At the HSE06 with spin–orbit coupling level, holes in Li2Pt(OH)6 in P-3 (remark: The holes are so heavy that they may hop rather than move in bands, which the calculation assumes) shows a maximum PF/τ at 300 K of 13 ×10¹⁰ W/(m K² s), a maximum PF/τ at 600 K of 9.4 ×10¹⁰ W/(m K² s) and a maximum PF/τ at 900 K of 7.0 ×10¹⁰ W/(m K² s).
At the r2SCAN with spin–orbit coupling level, electrons as charge carriers in RbPaF6 in Cmme (remark: The electrons are so heavy that they may hop rather than move in bands, which the calculation assumes) shows a maximum PF/τ at 300 K of 7.9 ×10¹⁰ W/(m K² s), a maximum PF/τ at 600 K of 7.4 ×10¹⁰ W/(m K² s) and a maximum PF/τ at 900 K of 6.1 ×10¹⁰ W/(m K² s).